{"formula": "C12H13N3O6", "sg": "P21, No. 4", "xc": "r2SCAN+rVV10", "energy above the ground-state hull [meV/atom]": 354, "atomization energy per atom [eV atom⁻¹]": 4.80, "density [g/cc]": 1.64}